First-principles data

P63mc CdSe(10-10) on I4/mmm Ba2SnO4(001) by r²SCAN+rVV10 with HSE06 band edges => valence-band edge of CdSe above that of Ba2SnO4 1.24 eV, conduction-band edge of CdSe above that of Ba2SnO4 -1.73 eV
Fm-3m Ar(100) on Fm-3m LiCl(100) by r²SCAN+rVV10 => work of interfacial separation 0.108 J m⁻², minimum interfacial distance 3.73 angstrom, interfacial dipole -0.0475 eV
InOCl on SnSe2 by r²SCAN+rVV10 with HSE06 band edges (remark: this method failed a lab check: barrier for holes) => valence-band edge of SnSe2 above that of InOCl 2.21 eV
β-Al0.75In0.25GaO3/β-Al0.75Ga1.25O3 on β-Al0.75Ga1.25O3(010) by a dielectric-dependent hybrid+SOC (remark: this method failed a lab check: barrier for holes) => valence-band edge of β-Al0.75In0.25GaO3 above that of β-Al0.75Ga1.25O3 0.0351 eV
BN/Sb2Te3 bilayer by r²SCAN+rVV10 => binding energy Eb 14.4 meV/Å², interlayer distance d 3.61 angstrom, interfacial dipole -0.125 eV
HgxMg1−xS (x = 0.25)–MgS heterointerface grown on GaAs(001) by HSE06+SOC => conduction-band edge of MgS above that of Hg0.25Mg0.75S 1.02 eV, valence-band edge of Hg0.25Mg0.75S above that of MgS 0.639 eV, computed Eg(Hg0.25Mg0.75S) 2.88 eV, computed Eg(MgS) 4.53 eV
R-3m LaCuO2(01-12)/F-43m GaAs(110) heterojunction, coincidence cell 2 by r²SCAN+rVV10 with HSE06 band edges => valence-band edge of LaCuO2 above that of GaAs -1.21 eV, conduction-band edge of LaCuO2 above that of GaAs 1.30 eV
SrO(001) with a Cu(111) overlayer by r²SCAN+rVV10 => equilibrium interfacial distance d0 2.59 angstrom
I4/mmm Li2CN2(100) on P42/mnm SnO2(110) by r²SCAN+rVV10 => work of interfacial separation 1.13 J m⁻², minimum interfacial distance 2.05 angstrom, interfacial dipole -1.60 eV
Pm-3m MgPd(110) on Pca21 ZrO2(110), coincidence cell 2 by r²SCAN+rVV10 with HSE06 band edges (remark: this method failed a lab check: a barrier's change between two metals on one substrate) => electron Schottky barrier 1.46 eV, hole Schottky barrier 4.04 eV
P63/mmc C(0001) on Pnma Ca2Si(001) by r²SCAN+rVV10 (remark: this method failed a lab check: work of separation) => work of interfacial separation 0.508 J m⁻²
Pnma PtSi(100) on I4/mmm Ba2SnO4(001) by r²SCAN+rVV10 (remark: this method failed a lab check: work of separation) => work of interfacial separation 1.27 J m⁻²
Pm-3m ScAl3(111) on Fm-3m Pd(111) by r²SCAN+rVV10 => work of interfacial separation 4.42 J m⁻², minimum interfacial distance 2.33 angstrom, contact potential difference (CPD) -0.944 eV
TaNbO2N2 (C2/m) by evGW0 => computed energy gap 3.20 eV
R3m MoS2(0001) on Pnnm RuAs2(001) by r²SCAN+rVV10 => work of interfacial separation 0.742 J m⁻², minimum interfacial distance 2.38 angstrom, interfacial dipole 0.250 eV
Pnma Ir2Si(010) on Pca21 ZrO2(110) by r²SCAN+rVV10 with HSE06 band edges (remark: this method failed a lab check: a barrier's change between two metals on one substrate) => electron Schottky barrier 1.93 eV, hole Schottky barrier 3.57 eV